Simulation summary

Crystal & Space group & Theory & Result \\
\hline
YMn2Ge2 & I4/mmm & r2SCAN & atomic volume 18 Å³ per atom \\
TaW3Si8 & P4/mmm & r2SCAN & calculated density 9.69 g/cm3; decomposition energy (negative if stable) 25 meV/atom; crystal binding energy relative to isolated atoms 6.09 eV atom⁻¹; Fermi-level density of states 0.24 per eV per atom \\
Na2AuAs & P41 & HSE06 & theoretical bandgap energy 1.5 eV \\
Tc3O8 & Cmmm & r2SCAN & calculated density 4.97 g/cm3; crystal binding energy relative to isolated atoms 5.26 eV atom⁻¹; Fermi-level density of states 0.279 per eV per atom \\